Simulation summary

LDA on r2SCAN+rVV10 geometries predicts that a free-standing (100) film of 6 cation layers cut from body-centred tetragonal (P42/mnm) AlN (indexed on a 5.3 × 5.3 × 3.1 Å cell, 2×1 cell, with 2 HF taken up on each face per 33 Å² cell) (remark: not checked against measurements; sensitive to the arrangement of H) has an unsigned vacuum potential jump ΔV_vac between opposite faces of 0.00 eV. PBEsol on r2SCAN+rVV10 geometries predicts that a free-standing (0001) film of 4 cation layers cut from hexagonal (P-3m1) La2O3 (indexed on a 3.9 × 3.9 × 6.1 Å cell, 2×2 cell, with 1 NH3 taken up on each face per 53 Å² cell) (remark: not checked against measurements; sensitive to the arrangement of H) has an unsigned vacuum potential jump ΔV_vac between opposite faces of 0.00 eV.